GeN4Si2 [Cc], antimony substituting for germanium, site fraction 1/4 / r2SCAN meta-GGA (remark: doubtful: it includes the strain energy of another functional's geometry) / substitution energy E_sub: 4.03 eV